Q: What does r2SCAN+rVV10 give for the band of the symmetric C-H stretch of CH2 bonded to C and Ru (2 modes per cell) at the reacting site after the step O-H* + Ru(EtCp)(dmpd) → O-Ru(dmpd)* + EtCpH (dmpd = 2,4-dimethylpentadienyl) on α-cristobalite SiO2(101) with a single-silanol density of 4.9 nm⁻² (1.6 nm² cell) (remark: not checked against measurements; the product may have lower forms)?
A: The IR intensity per cell from the dynamic dipole normal to the surface is 1.6 km/mol.

Task: estimate the r2SCAN ΔSCF on HSE06 geometries result for an N atom (bonded to 1 H at 1.02 Å and 2 Si at 1.75 to 1.81 Å; 2.7 Å from the defect's centre; 2.2 Å into the amorphous Si3N4 from the interface at the N face (000-1) of Al0.25Ga0.75N) at an N vacancy (charge 0; spin moment 1 μB; 3.7 Å into the amorphous Si3N4 from the interface at the N face (000-1) of Al0.25Ga0.75N) in a stack of Si3N4 on polar Al0.25Ga0.75N surfaces (remark: atoms' shifts narrowly missed their lab check; one small model of the interface; the mean of any spin-split line; the carrier is trapped on other atoms nearby).
Answer: N 1s BE shift vs. the same atom without the defect -0.03 eV

Q: What does HSE06 on r2SCAN geometries give for Al-site V at an a+c mixed threading dislocation (TMD) in hexagonal AlN (aluminum nitride) (No. 186) (Burgers vector 1/3⟨11-23⟩, line along [0001], glide plane (1-100), lowest core structure found, one defect per 10.0 Å of line) (remark: not checked against measurements)?
A: The ground-state charge of the core-segregated defect with E_F at the middle of the band gap is 0.00 e, the thermodynamically stable defect charge state in bulk, midgap Fermi level is 0.00 e, the charge transition level ε(+2/+1) at the dislocation core, relative to the bulk VBM is 2.07 eV, the charge transition level ε(+1/0) at the dislocation core, relative to the bulk VBM is 2.50 eV, the charge transition level ε(0/-1) at the dislocation core, relative to the bulk VBM is 3.50 eV and the Fermi level above the bulk VBM at which the defect in the bulk changes between charge states +2 and +1 is 1.32 eV.

Task: estimate the r2SCAN+rVV10 result for a shorted capacitor of polar (Pca21) Hf0.5Zr0.5O2 (001) on Ti-ended TiN(111) and under Ta(110) (8 cation planes thick, ordered alloy, rock-salt TiN and bcc Ta strained to fit the film, abrupt single-domain model, polarization counted from cubic fluorite, polarized toward the top interface, planes counted from the interface that the polarization points away from) (remark: not checked against measurements).
Answer: mean Bader charge per cation in cation plane 1 2.23 e, mean Bader charge per cation in cation plane 2 2.66 e, mean Bader charge per cation in cation plane 3 2.67 e, mean Bader charge per cation in cation plane 4 2.67 e, mean Bader charge per cation in cation plane 5 2.67 e and mean Bader charge per cation in cation plane 6 2.67 e

Task: estimate the r2SCAN+rVV10 result for an O atom (in a molecule with no bond to the surface; bonded to C; one of 3 alike) of intact adsorbed tricarbonyl(1,3-cyclohexadiene)ruthenium on amorphous Al2O3 with 7.2 OH groups/nm² (coverage 0.90 per nm²) (remark: one small patch, and a learned potential made the glass; the surface is metastable, as it has a lower form).
Answer: bond length d(O-C) 1.15 Å and vertical distance above the highest heavy atom of the adsorbate-free surface 0.2 Å

Q: What does DD-RSH-CAM give for a Pt substitutional on Sn in rutile tin dioxide (remark: a charge may not be stable)?
A: The 0–0 transition energy for electron capture starting from charge state +1 is 2.72 eV, the structural relaxation energy after a defect of charge +1 captures an electron is 0.85 eV, the average phonon energy for electron capture in charge state +1 is 86 meV, the lower bound on the HR factor for electron capture at charge +1 is 9.9, the configuration-coordinate crossing-point barrier for electron capture by the +1 charge state is 1.03 eV and the E_em (radiative e⁻ capture, initial charge +1) is 1.87 eV.

Q: What does binary-encounter-Bethe (BEB) theory on G0W0 levels//ωB97X-D3(BJ) give for gaseous SiHBr2 (name: dibromosilyl radical) (remark: not checked against measurements)?
A: The ⟨σ_ion v⟩ for Maxwellian electrons at kT_e = 2 eV is 4.4e-16 m³/s, the ⟨σ_ion v⟩ for Maxwellian electrons at kT_e = 3 eV is 3.5e-15 m³/s, the ⟨σ_ion v⟩ for Maxwellian electrons at kT_e = 5 eV is 2.1e-14 m³/s and the ⟨σ_ion v⟩ for Maxwellian electrons at kT_e = 10 eV is 1e-13 m³/s.

Task: estimate the r²SCAN result for cubic NiSi2 (nickel disilicide) (No. 225) (fluorite-type structure, in tension along [100], other stresses relaxed) (remark: past the first instability in r2SCAN).
Answer: dilatation at 70% applied strain in tension 33.8 %

Q: What does harmonic transition-state theory on RPBE//rev-vdW-DF2 give for the dissociation of adsorbed CH3CH(CH3)OH into adsorbed CH3C(CH3)OH and H on CH2CHCH2-precovered Ir(111) (2.9 CH2CHCH2 per nm²) (1.03 nm² cell) (remark: the layer rearranges into a higher form than its reference, and a lower one may exist; may be too fast, as any rise to the separated fragments isn't counted)?
A: The log10(reaction probability per collision from the gas) at 300 °C, site blocking by the layer ignored is -23.2.

Task: estimate the r2SCAN+rVV10 result for antipolar orthorhombic (Pbca) ZrO2 with La on 12.5% of the cation sites and compensating vacancies on 3.12% of the O sites (clamped to the polar phase's (001) plane at 0% biaxial strain, in its own lowest orientation, one quasi-random Zr28La4O62 cell).
Answer: mean atomic charge of La from Bader analysis 2.15 e, mean atomic charge of Zr from Bader analysis 2.68 e and mean atomic charge of O from Bader analysis -1.35 e

Task: estimate the rev-vdW-DF2 with spin-orbit coupling result for a bilayer of HfSSe (S-Hf-Se from the bottom) on HfS2 in AbC AbC stacking (sites lettered from the bottom, anions in capitals, strained to a common lattice) (remark: not checked against measurements).
Answer: E_v(Γ) vs. top-surface vacuum level -5.694 eV, layer-projected weight of the valence band maximum (VBM) on layer 1 from the bottom 0.00 %, layer-projected weight of the valence band maximum (VBM) on layer 2 from the bottom 100 %, CB edge position (M point) vs. top vacuum level -5.321 eV, layer-projected weight of the conduction band minimum (CBM) on layer 1 from the bottom 83 % and layer-projected weight of the conduction band minimum (CBM) on layer 2 from the bottom 17 %

Q: What does r2SCAN+rVV10 give for a free-standing (111) film of 6 cation layers cut from polar orthorhombic (Pca21) ZrO2 (polar axis c, with 1 × (OH⁻ added on the positive face and H⁺ added on the negative face), doped with 2 Al for Zr and 1 O vacancy per 46 Å² cell, dopants in the outermost cation layer at the polarization's negative face) (remark: not checked against measurements; includes a lasting rearrangement of the host; sensitive to the arrangement of H)?
A: The Δ[E_vac(+P face) − E_vac(−P face)] on doping is -0.90 eV.

Task: estimate the r2SCAN+rVV10 result for the reaction Al-O + NH3 → Al-NH2 + H-O of one molecule with one Al-O bond in Al3O3N glass (at one 1.78 Å bond picked for a low transition state and for a low product, with the attacked Al bonded to 4 O and 1 N, and the leaving O to 3 Al at angles of 131° and 134° to the bond) (remark: a learned potential made the glass; other bonds change too; the attacked bond doesn't fully break).
Answer: ZPE correction to the TS energy (relative to the gas-phase molecule and the empty glass) 0.03 eV and ZPE(products) − ZPE(free reactant molecule) − ZPE(empty glass) 0.16 eV

Q: What does r2SCAN+rVV10 on rescaled r2SCAN geometries give for sulfur trapped by the iridium vacancy in tetragonal IrO2 (iridium oxide) (No. 136) (S next to 3 O, including the vacancy's formation, S taken from H2S with release of H2, removed Ir referred to the pure element) (remark: not checked against measurements)?
A: The dissolution energy neglecting zero-point vibrations is 3.00 eV and the solution energy E_sol with r²SCAN ZPE is 2.94 eV.

Task: estimate the rev-vdW-DF2 result for the adsorbate cyclo[CCCCHCH] on a Ti5Si3(0001) slab with Si and Ti both in the terminating layer (remark: the program warned about an electronic state).
Answer: closest C(ads)–Ti(surf) contact 2.08 Å, closest C(ads)–Si(surf) contact 2.03 Å, longest carbon-carbon bond length in the adsorbate 1.45 Å and d(C–H) in the adsorbate 1.09 Å

Task: estimate the DLPNO-CCSD(T)/CBS//B3LYP-D4 plus ωB97M-V/SMD solvation result for aqueous-phase scission of the silicon–germanium bond in SiH2(GeH3)-GeH3 (a molecular model for SiGe) by the F⁻ ion (no further explicit waters, etchant at 1 mol/L, associative path) (remark: this method missed its lab check; the change with temperature is unreliable; rough, as its top isn't a saddle; with so few waters the barrier may be far off; ωB97M-V's barriers for Ge and SiGe are far above those from measured etch rates).
Answer: per-bond log10 TST rate (rate in s⁻¹) for 1 M etchant at T = 80 °C 8.7

Q: What does r2SCAN + T-matrix and Boltzmann transport give for a Co substitutional on In in zinc-blende indium arsenide (charge -1, 3 unpaired electrons, no free-carrier scattering, 1e20 defects/cm³) (remark: this method missed its lab check on dopants that give free carriers; the defect's scattering is probably a little low; leaves out scattering by the defect's spin or reorientation; the host's gap nearly or wholly closes in this functional)?
A: The suppression of the phonon thermal conductivity at 300 K is 23 % and the Δ(1/κ) at 300 K is 12 m K/kW.

Q: What does detailed balance with unit sticking on RPBE//rev-vdW-DF2 give for adsorbed CH2CCHCHCHCCH on Rh(100) (remark: the same calculation in rev-vdW-DF2 missed its lab check on binding energies)?
A: The log10 of the thermal desorption rate constant k_des in s⁻¹ at 200 °C is -24.3, the log10 of the thermal desorption rate constant k_des in s⁻¹ at 300 °C is -16.3 and the log10 of the thermal desorption rate constant k_des in s⁻¹ at 400 °C is -10.7.

Task: estimate the r2SCAN ΔSCF on HSE06 geometries result for a Zn atom (bonded to 3 O at 1.90 to 2.07 Å and 1 N at 2.00 Å; bonded to the added N; 1.1 Å into the amorphous InGaZnO4 from the interface) at an O vacancy with added N (charge -1; at the interface) in a stack of non-crystalline SiO2 layer over a non-crystalline InGaZnO4 underlayer (remark: atoms' shifts narrowly missed their lab check; one small model of the interface; includes a wider rearrangement of the stack).
Answer: Zn 2p core-level shift with respect to the mean binding energy in the interior of a-InGaZnO4 without the defect -0.44 eV

Task: estimate the optB88-vdW on rev-vdW-DF2 geometries result for an ordered monolayer of the sulfonic acid C6H6O3S (R-SO3H → RSO3* + ½ H2, R = phenyl) on unmodified tantalum (110) (5.21 molecules per nm², 2 per cell) (remark: not checked against measurements; a packing with broken molecules is lower, so the layer may not last).
Answer: monolayer formation energy per molecule from the uncoated substrate and the vapor (negative values favorable) -2.63 eV

Q: What does r2SCAN on HSE06 geometries give for a Zr substitutional on Ga in zinc-blende gallium phosphide (charge -1, spin 1, about Td symmetry, nucleus: P with 3 Ga at 2.33 to 2.34 Å and 1 Zr at 2.51 Å, 2.51 Å from the atom with the most spin, mean of 4 alike) (remark: the isotropic part lacks core polarization)?
A: The isotropic ³¹P hyperfine coupling constant is -42.2 MHz and the axial hyperfine parameter b of phosphorus-31 (with A∥ = a + 2b) is -0.88 MHz.

Q: What does r²SCAN give for a substitutional H on an O site in amorphous indium hafnium oxide (In/Hf = 5/1) (charge +1, with H bonded to In at 1.89 Å, In at 2.10 Å, and 2.59 Å from the nearest O) (remark: a learned potential made the glass; this method's wavenumbers just missed their lab check)?
A: The highest H vibrational frequency in the harmonic approximation is 1388 cm^-1 and the net atomic charge of H from Bader analysis is -0.50 e.

Task: estimate the CCSD(T)//ωB97X-D3(BJ) result for the gas-phase dissociative ionization e⁻ + SiH3(NMe2) → SiH3 + NMe2⁺ (rearranged) + 2 e⁻ (remark: not checked against measurements).
Answer: E_th (thermochemical, 0 K) 9.56 eV

Task: estimate the r²SCAN result for a Ga dangling bond (backed by three N) with added SH near the interface of Al2SiO5 on GaN(0001) (0.8 Å into the GaN from interface 1, the Ga face, (0001), of GaN against Al2SiO5) (remark: one site in one model; a lower structure may be missing; the passivant also bonds to other atoms; a nearby site is lower; a lower state of another sort isn't counted; includes a wider rearrangement of the stack; its depth differs with its charge; the same calculation in HSE06 missed its lab check).
Answer: thermodynamic charge transition level ε(+2/0) referenced to the GaN valence band maximum 1.18 eV